{"compound": "LaLu2BiO6", "space_group": "Pmn21", "method": "r2SCAN", "theoretical Eg (direct) [eV]": 4.00}
{"compound": "AlGe2O5(OH)", "space_group": "Pmn21", "method": "r2SCAN", "heat of formation [eV/atom]": -2.1}
{"compound": "NaSi2BO6", "space_group": "P-4", "method": "r2SCAN", "magnetic moment per atom [μ_B/atom]": 0.0}
{"compound": "Pb2CdWO6", "space_group": "R3", "method": "r2SCAN", "magnetic moment per atom [μ_B/atom]": 0.0}
{"compound": "NaLuW2O8", "space_group": "I-4", "method": "r2SCAN", "cell volume per atom [Å³ per atom]": 12}
{"compound": "K3SiCl6", "space_group": "P-1", "method": "r2SCAN+rVV10", "heat of formation [eV/atom]": -1.9}
{"compound": "Mn3Pd4Sn", "space_group": "I4/mmm", "method": "r2SCAN", "magnetic moment per atom [μ_B/atom]": 0.0}
{"compound": "TaSe2", "space_group": "C2/m", "method": "PBE", "magnetic moment per atom [μ_B/atom]": 0.0}
{"compound": "SrSiP2", "space_group": "I-42d", "method": "r2SCANh", "theoretical Eg (direct) [eV]": 2.00, "ρ_calc [g/cm^3]": 3.21}
{"compound": "CrVO3F", "space_group": "Amm2", "method": "PBE+U", "magnetic moment per atom [μ_B/atom]": 0.7}
{"compound": "LiPrPtSn", "space_group": "F-43m", "method": "HSE06", "remark": "4f levels left out", "theoretical Eg (direct) [eV]": 1.63}
{"compound": "LaCuMgS3", "space_group": "Cmcm", "method": "DD-r2SCANH with spin-orbit coupling", "bandgap difference (lowest direct − fundamental, DD-r2SCANH) [eV]": 0.23}